First-principles data

According to rev-vdW-DF2, CH3CN adsorbed on N/Ti-terminated TiN(100) has a nearest-neighbour N_ads–Ti_surf distance of 2.18 Å, an internal C-H bond length of the adsorbate of 1.10 Å, a d_C–C of the adsorbed species of 1.45 Å and an internal C-N bond length of the adsorbate of 1.16 Å.